Computed values

harmonic transition-state theory on RPBE//rev-vdW-DF2 gives the surface reaction SiOH_ads → OH_ads + Si_ads on single-crystal Ru(0001) a lg(k_fwd/s⁻¹) at 200 °C of -5.7, a lg(k_fwd/s⁻¹) at 300 °C of -2.7, a lg(k_fwd/s⁻¹) at 400 °C of -0.6 and a log10 kb (s⁻¹ per site, unit coverages) at 300 °C of 8.3.
harmonic transition-state theory on RPBE//rev-vdW-DF2 predicts that the surface reaction BHF2_ads → BF2_ads + H_ads on single-crystal Mo(321) has a lg(k_fwd/s⁻¹) at 200 °C of 13.0, a lg(k_fwd/s⁻¹) at 300 °C of 13.1, a lg(k_fwd/s⁻¹) at 400 °C of 13.1, a log10 kb (s⁻¹ per site, unit coverages) at 300 °C of 10.1 and a base-10 logarithm of the reactive sticking coefficient at 300 °C of 0.0.